First-principles data

According to PBEsol+DMFT, D022 VPt3 (I4/mmm) has a maximum long-time d-shell magnetic moment in the paramagnetic phase of 0.649 μB and a largest instantaneous d-shell magnetic moment of 1.972 μB.
According to PBEsol+DMFT, tetragonal CaRhSi (P4/nmm) has a maximum long-time d-shell magnetic moment in the paramagnetic phase of 0.000 μB, a largest instantaneous d-shell magnetic moment of 1.133 μB and a QP mass enhancement of 1.025.
At the PBEsol+DMFT level, alpha-FeSi2 shows a maximum long-time d-shell magnetic moment in the paramagnetic phase of 0.186 μB and a largest instantaneous d-shell magnetic moment of 1.572 μB.
At the PBEsol+DMFT level, As substituting for Si in Sc2Fe3Si (P63/mmc) (1 in 6) shows a maximum long-time d-shell magnetic moment in the paramagnetic phase of 1.182 μB and a largest instantaneous d-shell magnetic moment of 2.074 μB.
At the PBEsol+DMFT level, the (100) tetragonal Fe2Al surface (I4/mmm) (slab thickness = 7.2 Å) shows a maximum long-time d-shell magnetic moment in the paramagnetic phase of 2.528 μB and a largest instantaneous d-shell magnetic moment of 2.727 μB.
At the PBEsol+DMFT level, a (100) film of PtZn3 (about 8 Å thick, with Co for the outermost Pt) shows a maximum long-time d-shell magnetic moment in the paramagnetic phase of 0.775 μB, a largest instantaneous d-shell magnetic moment of 1.392 μB and a QP mass enhancement of 2.041.
According to PBEsol+DMFT, Cd at the Ca position in tetragonal BaCaFe2O6 (P4/mmm) (1 in every 4 substituted) has a maximum long-time d-shell magnetic moment in the paramagnetic phase of 3.719 μB and a largest instantaneous d-shell magnetic moment of 3.886 μB.
According to PBEsol+DMFT, the (100) orthorhombic Co3Ni surface (Pmmn) (slab thickness = 4.0 Å) has a maximum long-time d-shell magnetic moment in the paramagnetic phase of 1.093 μB, a largest instantaneous d-shell magnetic moment of 1.706 μB and a QP mass enhancement of 2.763.
At the PBEsol+DMFT level, monoclinic CoTi2S4 (C2/m) shows a maximum long-time d-shell magnetic moment in the paramagnetic phase of 0.639 μB, a largest instantaneous d-shell magnetic moment of 1.536 μB and a QP mass enhancement of 1.775.
According to PBEsol+DMFT, the (100) tetragonal CrAu8 surface (I4/mmm) (slab thickness = 8.6 Å) has a maximum long-time d-shell magnetic moment in the paramagnetic phase of 4.504 μB and a largest instantaneous d-shell magnetic moment of 4.564 μB.
At the PBEsol+DMFT level, the (100) tetragonal BaFeP surface (P4/nmm) (slab thickness = 11.4 Å) shows a maximum long-time d-shell magnetic moment in the paramagnetic phase of 0.723 μB, a largest instantaneous d-shell magnetic moment of 1.777 μB and a QP mass enhancement of 1.430.
According to PBEsol+DMFT, τ-MnAl (P4/mmm) has a maximum long-time d-shell magnetic moment in the paramagnetic phase of 2.463 μB and a largest instantaneous d-shell magnetic moment of 2.898 μB.
At the PBEsol+DMFT level, In at the Sn position in tetragonal NiCuSn4 (P4/mmm) (1 in every 16 substituted) shows a maximum long-time d-shell magnetic moment in the paramagnetic phase of 0.050 μB and a largest instantaneous d-shell magnetic moment of 0.959 μB.
According to PBEsol+DMFT, orthorhombic ScIrRuAs2 (F222) has a maximum long-time d-shell magnetic moment in the paramagnetic phase of 0.029 μB, a largest instantaneous d-shell magnetic moment of 1.431 μB and a QP mass enhancement of 1.043.
According to PBEsol+DMFT, a neutral Sc vacancy in ScRuPb2O6 (P21/c) (40-atom cell) (remark: not the ground state) has a maximum long-time d-shell magnetic moment in the paramagnetic phase of 1.525 μB and a largest instantaneous d-shell magnetic moment of 2.149 μB.
At the PBEsol+DMFT level, trigonal Co5Ni3Ag2 (P3m1) shows a maximum long-time d-shell magnetic moment in the paramagnetic phase of 1.451 μB and a largest instantaneous d-shell magnetic moment of 1.819 μB.
At the PBEsol+DMFT level, monoclinic MoInO4 (C2/c) shows a maximum long-time d-shell magnetic moment in the paramagnetic phase of 0.674 μB, a largest instantaneous d-shell magnetic moment of 1.625 μB and a QP mass enhancement of 2.317.
At the PBEsol+DMFT level, AgCuO2 (P63/mmc) shows a maximum long-time d-shell magnetic moment in the paramagnetic phase of 0.592 μB and a largest instantaneous d-shell magnetic moment of 1.009 μB.
According to PBEsol+DMFT, tetragonal MnFe4Ni15 (P4/mmm) has a maximum long-time d-shell magnetic moment in the paramagnetic phase of 3.508 μB and a largest instantaneous d-shell magnetic moment of 3.673 μB.
At the PBEsol+DMFT level, TaMn2B4 (Immm) shows a maximum long-time d-shell magnetic moment in the paramagnetic phase of 1.481 μB and a largest instantaneous d-shell magnetic moment of 2.330 μB.
According to PBEsol+DMFT, vanadium on a lattice site in body-centered tetragonal In (1 in every 32 substituted) has a maximum long-time d-shell magnetic moment in the paramagnetic phase of 3.452 μB and a largest instantaneous d-shell magnetic moment of 3.615 μB.
According to PBEsol+DMFT, vanadium at the Zr position (next to 6 S) in trigonal Zr3S4Se2 (P-3m1) (V doping level: 8.33%) has a maximum long-time d-shell magnetic moment in the paramagnetic phase of 1.827 μB and a largest instantaneous d-shell magnetic moment of 2.338 μB.
At the PBEsol+DMFT level, Sb at the Si position (9-fold site) in hexagonal MgRh6Si4 (P-6m2) (1 in every 12 substituted) shows a maximum long-time d-shell magnetic moment in the paramagnetic phase of 0.046 μB and a largest instantaneous d-shell magnetic moment of 1.163 μB.
At the PBEsol+DMFT level, P at the Se position (next to 2 Hf and 1 V) in monoclinic Hf2ZrV2Se10 (C2/m) (P doping level: 10%) shows a maximum long-time d-shell magnetic moment in the paramagnetic phase of 1.362 μB and a largest instantaneous d-shell magnetic moment of 2.119 μB.
At the PBEsol+DMFT level, tetragonal NbFeNiGa (I-4m2) shows a maximum long-time d-shell magnetic moment in the paramagnetic phase of 0.352 μB and a largest instantaneous d-shell magnetic moment of 1.785 μB.
According to PBEsol+DMFT, Bi substituting for Sb in MnSb2O6 (P-31m) (8.33% Bi) has a maximum long-time d-shell magnetic moment in the paramagnetic phase of 4.882 μB and a largest instantaneous d-shell magnetic moment of 4.894 μB.
According to PBEsol+DMFT, a neutral Zn vacancy defect in hexagonal Co3Zn (P-6m2) (periodic cell with 36 atoms) has a maximum long-time d-shell magnetic moment in the paramagnetic phase of 0.828 μB and a largest instantaneous d-shell magnetic moment of 1.617 μB.
According to PBEsol+DMFT, neutral Co on the Al site in rhombohedral Sc2Co3Al (R-3m) (periodic cell with 24 atoms) has a maximum long-time d-shell magnetic moment in the paramagnetic phase of 0.313 μB and a largest instantaneous d-shell magnetic moment of 1.489 μB.
According to PBEsol+DMFT, the (001) orthorhombic MnBiSe2Br surface (Pnma) (slab thickness = 12.7 Å) (remark: not the ground state) has a maximum long-time d-shell magnetic moment in the paramagnetic phase of 4.840 μB and a largest instantaneous d-shell magnetic moment of 4.857 μB.
According to PBEsol+DMFT, the (001) cubic YFeF6 surface (Fm-3m) (slab thickness = 8.2 Å) has a maximum long-time d-shell magnetic moment in the paramagnetic phase of 4.806 μB and a largest instantaneous d-shell magnetic moment of 4.824 μB.
At the PBEsol+DMFT level, As at the Ge position in hexagonal Mn2Ge (P6_3/mmc) (As doping level: 25%) shows a maximum long-time d-shell magnetic moment in the paramagnetic phase of 2.659 μB and a largest instantaneous d-shell magnetic moment of 3.021 μB.
According to PBEsol+DMFT, a slab cut parallel to the (001) plane of ScNbGe (with a thickness of about 7 Å, orientation given in the ordered crystal's own axes) has a maximum long-time d-shell magnetic moment in the paramagnetic phase of 0.102 μB, a largest instantaneous d-shell magnetic moment of 1.712 μB and a QP mass enhancement of 1.039.